First-principles data

initially bare tetragonal SrTiO3(001), SrO-ended, after replacing 2.5 O per nm² by S, 1.21 nm² cell
functional: r2SCAN+rVV10
remark: from a provisional projection
ICOHP_avg,before of retained Sr–O back bonds for surface Sr that ends up bonded to 1 added S: -0.62 eV
mean ICOHP per intact Sr–O back bond in the modified surface, surface Sr carrying 1 added S: -0.58 eV

a rearranged form of bare monoclinic ZrO2(001), after replacing 8.4 O per nm² by 2 F each, 1.07 nm² cell
functional: r2SCAN+rVV10
remark: a rebuilt layer, which a real surface needn't reach; from a provisional projection
ICOHP_avg,before of retained Zr–O back bonds for surface Zr that ends up bonded to 4 added F: -3.84 eV
mean ICOHP per intact Zr–O back bond in the modified surface, surface Zr carrying 4 added F: -3.83 eV

(1-102)-oriented α-phase Al₂O₃ (initially adsorbate-free) with 2 F substituted per O removed, at 1.6 O removed per nm², 1.22 nm² cell
functional: r2SCAN+rVV10
remark: a rebuilt layer, which a real surface needn't reach; from a provisional projection
ICOHP_avg,before of retained Al–O back bonds for surface Al that ends up bonded to 1 added F: -4.61 eV
mean ICOHP per intact Al–O back bond in the modified surface, surface Al carrying 1 added F: -4.99 eV

surface obtained by adsorbing 12.0 HCl per nm² on bare a-InGaZnO₄, 1.16 nm² cell
functional: r2SCAN+rVV10
remark: a rebuilt layer, which a real surface needn't reach; from a provisional projection; one patch of a glass that a learned potential made
ICOHP_avg,before of retained Ga–O back bonds for surface Ga that ends up bonded to 1 added Cl: -5.47 eV
mean ICOHP per intact Ga–O back bond in the modified surface, surface Ga carrying 1 added Cl: -5.65 eV